Calculated properties

When tetrakis(dimethylamido)hafnium adsorbed on bare tetragonal W2N(001), β-Mo2N-type (1.46 nm² of surface per supercell) is calculated with optB88-vdW//r²SCAN+rVV10 (remark: not checked against measurements; its electronic state is in doubt; the slab has a lower form), the adsorption energy for molecular (undissociated) adsorption, negative if favorable is -4.13 eV.

When tetrakis(dimethylamido)hafnium adsorbed on a full inhibitor layer of (dimethylamino)trimethylsilane (bound by SiMe3(NMe2) + H* → SiC3H9* + C2H7N; 3.3 per nm²) on Si0.5Ge0.5(100):OH,H with OH on Si and H on Ge in each dimer, alternating sides along the row (1.22 nm² of surface per supercell) is calculated with transition-state theory on ωB97M-V//r²SCAN+rVV10 (remark: not checked against measurements; one random arrangement of the alloy; with estimated vibrations), the log10[k_des,mol (s⁻¹)] at 150 °C is 12.0.

When the reaction [C2H3O2]* + Mo(MeCp)(CO)2(NO) → [C2H3O2]Mo(MeCp)(CO)(NO)* + CO (Mo(MeCp)(CO)2(NO) = dicarbonyl(methylcyclopentadienyl)(nitrosyl)molybdenum) at a full inhibitor layer of acetic acid (bound by AcOH + OH* → C2H3O2* + H2O; 3.4 per nm²), less one molecule per cell, on amorphous SiO2 with 4.1 OH/nm² (A = 1.45 nm², P = 10 Pa) is calculated with transition-state theory on rev-vdW-DF2//r²SCAN+rVV10 (remark: not checked against measurements; from a constrained structure, not a true saddle; one patch of a glass that a learned potential made; the slab has a lower form; with estimated vibrations), the Arrhenius activation energy of the surface reaction starting from the adsorbed state at 250 °C is 1.54 eV, the base-10 logarithm of the unimolecular rate constant from the adsorbed state in s⁻¹ at 250 °C is -2.3, the log10 k_r (reverse reaction, k_r in s⁻¹) at 250 °C is 12.8 and the log10 of the reactive sticking coefficient at 250 °C is -15.3.

We ran transition-state theory on rev-vdW-DF2//r²SCAN+rVV10 on the reaction C6H11O* + H2O → C6H12O + OH* at a full inhibitor layer of 3-hexyne (bound by hexyne + H* → C6H11*; 2.8 per nm²) on wurtzite CoO(0001) with 5.7 bridging OH per nm² (a model of native cobalt oxide) (A = 1.40 nm², P = 10 Pa) (remark: r2SCAN+rVV10 missed its lab check on layers' densities and losses; a higher saddle may lie on the way; includes a rearrangement of the surface; the top comes before the co-reactant splits; this method nearly closes the oxide's gap) and found that its common logarithm of the net per-site reaction rate in s⁻¹ at 150 °C, competition from other reactions ignored is -7.3, its common logarithm of the net per-site reaction rate in s⁻¹ at 250 °C, competition from other reactions ignored is -5.8, its common logarithm of the net per-site reaction rate in s⁻¹ at 350 °C, competition from other reactions ignored is -4.7 and its common logarithm of the net per-site reaction rate in s⁻¹ at 450 °C, competition from other reactions ignored is -4.0.

We ran transition-state theory on r²SCAN+rVV10 on the reaction Ru(tmm)(CO)3 → C7H5O3Ru* + H* (by C-H scission; Ru(tmm)(CO)3 = tricarbonyl(trimethylenemethane)ruthenium) at a full inhibitor layer of pinacolborane (bound by HBpin → BC6H12O2* + ½ H2; 2.5 per nm²) on bare Ru(0001) (1.57 nm² cell, gas at 10 Pa) (remark: not checked against measurements; assumes that the H is carried off; from a constrained structure, not a true saddle; the inhibitors move aside, over an unknown barrier; the top may be a constrained point on the way into the layer; with estimated vibrations) and found that its common logarithm of the net per-site reaction rate in s⁻¹ at 150 °C, competition from other reactions ignored is -16.3, its common logarithm of the net per-site reaction rate in s⁻¹ at 250 °C, competition from other reactions ignored is -13.5 and its common logarithm of the net per-site reaction rate in s⁻¹ at 350 °C, competition from other reactions ignored is -11.6.

We ran r²SCAN+rVV10 on the reaction WF6 → WF5* + F* at a full inhibitor layer of acetic acid (bound by AcOH → C2H3O2* + ½ H2; 7.4 per nm²) on bare W(110) slab (1.48 nm² of surface per supercell) (remark: not checked against measurements; from a constrained structure, not a true saddle; the inhibitors move aside, over an unknown barrier; the top may be a constrained point on the way into the layer) and found that its TS energy relative to separated reactants is 1.80 eV and its change in transition-state energy due to the inhibitor (inhibited − uninhibited, most favorable site on each) is 3.90 eV.

When MoO2Cl2 adsorbed on a full inhibitor layer of 1,3-diisopropylimidazol-2-ylidene (bound by IiPr → C9H15N2* + ½ H2; 1.7 per nm²) on TiN(100) (clean surface) (1.78 nm² of surface per supercell) is calculated with rev-vdW-DF2//r²SCAN+rVV10 (remark: not checked against measurements; its electronic state is in doubt), the adsorption energy for molecular (undissociated) adsorption, negative if favorable is -3.33 eV.

When the reaction SiMe3(NMe2) → C5H14NSi* + H* (by C-H scission; SiMe3(NMe2) = (dimethylamino)trimethylsilane) on bare Ta(110) slab (A = 1.23 nm², P = 10 Pa) is calculated with transition-state theory on rev-vdW-DF2//r²SCAN+rVV10 (remark: this method missed its lab check on sticking probabilities), the Arrhenius activation energy of the surface reaction starting from the adsorbed state at 250 °C is 0.31 eV, the base-10 logarithm of the unimolecular rate constant from the adsorbed state in s⁻¹ at 250 °C is 8.5, the log10 k_r (reverse reaction, k_r in s⁻¹) at 250 °C is -4.8 and the log10 of the reactive sticking coefficient at 250 °C is -1.4.

When the reaction O-H* + Ru(tmm)(CO)3 → O-Ru(CO)3(tmm·H)* (Ru(tmm)(CO)3 = tricarbonyl(trimethylenemethane)ruthenium) on Si(100)-(2×1), with one OH and one H on each dimer, and every OH on the same side of the row (1.18 nm² cell, gas at 10 Pa) is calculated with transition-state theory on HSE06-D3(BJ)//r²SCAN+rVV10 (remark: r2SCAN+rVV10 missed its lab check on sticking probabilities), the Arrhenius activation energy of the surface reaction starting from the adsorbed state at 250 °C is 1.05 eV, the base-10 logarithm of the unimolecular rate constant from the adsorbed state in s⁻¹ at 250 °C is 2.1, the log10 k_r (reverse reaction, k_r in s⁻¹) at 250 °C is 3.3 and the log₁₀ of the forward reaction rate per surface site (s⁻¹) at 250 °C, back reaction ignored is -6.2.

When the reaction O-H* + Hf(NMe2)4 → O-Hf(NMe2)3* + HNMe2 (Hf(NMe2)4 = tetrakis(dimethylamido)hafnium) at a full inhibitor layer of 3-hexyne (bound by hexyne + H* → C6H11*; 2.7 per nm²), less one molecule per cell, on amorphous MoO3 surface bearing 4.1 OH groups per square nanometer, a model of the native oxide on Mo metal (A = 1.46 nm², P = 10 Pa) is calculated with transition-state theory on optB88-vdW//r²SCAN+rVV10 (remark: not checked against measurements; a surface atom is drawn up, over an unknown barrier; from a constrained structure, not a true saddle; one patch of a glass that a learned potential made; with estimated vibrations), the base-10 logarithm of the unimolecular rate constant from the adsorbed state in s⁻¹ at 250 °C is 12.7, the log10 k_r (reverse reaction, k_r in s⁻¹) at 250 °C is 7.0 and the log10 of the reactive sticking coefficient at 250 °C is 0.0.

When Hf(NO3)4 adsorbed on a full inhibitor layer of butanethiol (bound by BuSH + OH* → C4H9S* + H2O; 3.3 per nm²), less one molecule per cell, on amorphous HfO2 with 6.7 OH/nm² (1.19 nm² of surface per supercell) is calculated with r²SCAN+rVV10 (remark: not checked against measurements; one patch of a glass that a learned potential made), the adsorption energy for molecular (undissociated) adsorption, negative if favorable is -1.74 eV.

We ran transition-state theory on rev-vdW-DF2//r²SCAN+rVV10 on the reaction Ru(dmpd)2 → Ru(dmpd)* + dmpd* (Ru(dmpd)2 = bis(2,4-dimethylpentadienyl)ruthenium) on bare Cu(111) slab (A = 1.48 nm², P = 10 Pa) (remark: this method missed its lab check on sticking probabilities; crowded by its periodic images; from a constrained structure, not a true saddle; the product can fall back, so it assumes a further step that takes 1 s; with estimated vibrations) and found that its common logarithm of the net per-site reaction rate in s⁻¹ at 150 °C, competition from other reactions ignored is -10.6, its common logarithm of the net per-site reaction rate in s⁻¹ at 250 °C, competition from other reactions ignored is -8.8, its common logarithm of the net per-site reaction rate in s⁻¹ at 350 °C, competition from other reactions ignored is -8.4 and its common logarithm of the net per-site reaction rate in s⁻¹ at 450 °C, competition from other reactions ignored is -9.1.

When the reaction Ru(EtCp)2 → C14H17Ru* + H* (by C-H scission; Ru(EtCp)2 = bis(ethylcyclopentadienyl)ruthenium) on Co(0001) at full monolayer H* coverage on fcc sites (0.84 nm² of surface per supercell) is calculated with optB88-vdW//r²SCAN+rVV10 (remark: not checked against measurements), the ΔE_rxn (separated reactants → adsorbed products) is 0.91 eV.

We ran transition-state theory on r²SCAN+rVV10 on the reaction MoO2Br* + H2 → MoHOBr(OH)* on amorphous TiO2 with 4.1 OH per nm², carrying the product of O-H* + MoO2Br2 → O-MoO2Br* + HBr (1.46 nm² cell, gas at 10 Pa) (remark: not checked against measurements; one patch of a glass that a learned potential made; the precursor's own reaction is doubtful; the product can fall back, so it assumes a further step that takes 1 s; with estimated vibrations) and found that its common logarithm of the net per-site reaction rate in s⁻¹ at 150 °C, competition from other reactions ignored is -15.2, its common logarithm of the net per-site reaction rate in s⁻¹ at 250 °C, competition from other reactions ignored is -12.3, its common logarithm of the net per-site reaction rate in s⁻¹ at 350 °C, competition from other reactions ignored is -12.2 and its common logarithm of the net per-site reaction rate in s⁻¹ at 450 °C, competition from other reactions ignored is -12.2.

When MoCl5 adsorbed on a full inhibitor layer of trimethoxy(propyl)silane (bound by Si(nPr)(OMe)3 + H* → SiC5H13O2* + CH4O; 2.0 per nm²) on amorphous WO3 surface bearing 4.1 OH groups per square nanometer, a model of the native oxide on W metal (A = 1.46 nm², P = 10 Pa) is calculated with transition-state theory on HSE06-D3(BJ)//r²SCAN+rVV10 (remark: not checked against measurements; one patch of a glass that a learned potential made; with estimated vibrations), the base-10 logarithm of the equilibrium fractional coverage of the intact adsorbate at 400 °C, without reactions is -8.5.

When the reaction O-H* + MoO2Cl2 → O-MoO2Cl* + HCl at a full inhibitor layer of butylsilane (bound by SiH3(nBu) + H* → SiC4H11* + H2; 2.7 per nm²), less one molecule per cell, on amorphous Al2O3 with 7.2 OH/nm² (1.11 nm² of surface per supercell) is calculated with r²SCAN+rVV10 (remark: not checked against measurements; a higher saddle may lie on the way; an unconfirmed saddle; one patch of a glass that a learned potential made; the slab has a lower form), the TS energy relative to separated reactants is -0.37 eV and the surface reaction barrier starting from the adsorbed state is 0.42 eV.

We ran HSE06-D3(BJ)//r²SCAN+rVV10 on the reaction [C8H18O3P]* + Mo(CO)6 → [C8H18O3P]Mo(CO)5* + CO at a full inhibitor layer of octylphosphonic acid (bound by OctPO3H2 + NH2* → PC8H18O3* + NH3; 4.3 per nm²), less one molecule per cell, on amorphous Si3N4, surface groups: 4.3 NH2/nm² + 4.3 NH/nm² (1.16 nm² of surface per supercell) (remark: not checked against measurements; its edge-sharing tetrahedra may be unusually reactive; one patch of a glass that a learned potential made; the reference layer relaxed to a lower form; the slab has a lower form) and found that its TS energy relative to separated reactants is 1.49 eV, its surface reaction barrier starting from the adsorbed state is 2.02 eV, its ΔE_rxn (separated reactants → adsorbed products) is 0.64 eV and its reaction energy from the separated reactants to the separated products is 0.65 eV.

We ran transition-state theory on r²SCAN+rVV10 on MoF6 adsorbed on Mo(110) with a (2×1) overlayer of 0.5 ML O in threefold hollow sites (A = 1.12 nm², P = 10 Pa) (remark: not checked against measurements; includes a rearrangement of the surface) and found that its base-10 logarithm of the equilibrium fractional coverage of the intact adsorbate at 250 °C, without reactions is 0.0.

We ran transition-state theory on HSE06-D3(BJ)//r²SCAN+rVV10 on the reaction O-H* + Mo(PhEt)2 → O-Mo(PhEt)(PhEt·H)* (Mo(PhEt)2 = bis(ethylbenzene)molybdenum) on OH-terminated 4H-SiC(0001) (one OH per surface Si atom) (A = 0.98 nm², P = 10 Pa) (remark: r2SCAN+rVV10 missed its lab check on sticking probabilities; a lower path may exist; an electron probably moves on adsorption; crowded by its periodic images; on the hexagonally stacked one of this polytype's two terraces; with estimated vibrations) and found that its base-10 logarithm of the unimolecular rate constant from the adsorbed state in s⁻¹ at 250 °C is -11.7.

When H2 adsorbed on AlN(0001), with NH2 on three in four of the top Al atoms and NH3 on the rest, carrying the product of Ru(C6H6)(chd) → Ru(C6H6)* + chd (1.00 nm² of surface per supercell) is calculated with HSE06-D3(BJ)//r²SCAN+rVV10 (remark: not checked against measurements; its electronic state is in doubt; the polar slab has an unscreened field; the precursor's own reaction is doubtful; the reference surface relaxed to a lower form), the adsorption energy for molecular (undissociated) adsorption, negative if favorable is -0.08 eV.

We ran transition-state theory on HSE06-D3(BJ)//r²SCAN+rVV10 on the reaction Ru(EtCp)2 → Ru(EtCp)* + EtCp* (Ru(EtCp)2 = bis(ethylcyclopentadienyl)ruthenium) on wurtzite ZnO(0001) surface hydroxylated with 5.6 OH/nm² at bridging sites (A = 1.08 nm², P = 10 Pa) (remark: r2SCAN+rVV10 missed its lab check on sticking probabilities; crowded by its periodic images; the polar slab has an unscreened field; the product can fall back, so it assumes a further step that takes 1 s; the saddle covers only part of the step) and found that its common logarithm of the net per-site reaction rate in s⁻¹ at 150 °C, competition from other reactions ignored is -7.5, its common logarithm of the net per-site reaction rate in s⁻¹ at 250 °C, competition from other reactions ignored is -6.5, its common logarithm of the net per-site reaction rate in s⁻¹ at 350 °C, competition from other reactions ignored is -7.4 and its common logarithm of the net per-site reaction rate in s⁻¹ at 450 °C, competition from other reactions ignored is -8.3.

We ran transition-state theory on optB88-vdW//r²SCAN+rVV10 (no better than guessing on published processes) on the initial uptake of bis(ethylcyclopentadienyl)ruthenium with no inhibitor on bare NiAl(110) versus methylated amorphous SiO2 (a model of SiOCH), with 2.8 Si-CH3 and 1.4 OH per nm² (precursor pressure of 10 Pa) (remark: r2SCAN+rVV10 missed its lab check on sticking probabilities; first steps on ideal surfaces, not a film's selectivity; one patch of a glass that a learned potential made; the limits are for a further step that takes 1 s or no time; the slab may have a lower form; this approach missed its lab check on selectivity; uptake on NiAl(110) may be too high; uptake on SiOCH may be too high) and found that its lower bound on log₁₀(r_NiAl(110)/r_SiOCH) at 150 °C is 11.5 and its upper estimate of the log10 relative uptake rate, NiAl (110) versus SiOCH, at 150 °C is 15.2.

We ran r²SCAN+rVV10 on the reaction N-H* + Ru(PhEt)(Et-chd) → N-Ru(Et-chd)(PhEt·H)* (Ru(PhEt)(Et-chd) = (1-ethyl-1,4-cyclohexadiene)(ethylbenzene)ruthenium) on NH2/OH/NH-terminated amorphous Si2N2O (1.7, 3.4 and 3.4 groups/nm², respectively) (1.18 nm² of surface per supercell) (remark: not checked against measurements; its edge-sharing tetrahedra may be unusually reactive; one patch of a glass that a learned potential made; the slab has a lower form) and found that its ΔE_rxn (separated reactants → adsorbed products) is 0.26 eV.

We ran rev-vdW-DF2//r²SCAN+rVV10 on trimethylaluminium adsorbed on disordered RuO2 layer on Ru(0001), with 3.8 OH per nm² (a model of ruthenium's native oxide) (1.57 nm² cell) (remark: not checked against measurements; a lower, reacted state exists; includes a change of the surface's moments; includes a rearrangement of the surface; its electronic state is in doubt; one patch of a glass that a learned potential made) and found that its adsorption energy for molecular (undissociated) adsorption, negative if favorable is -1.74 eV.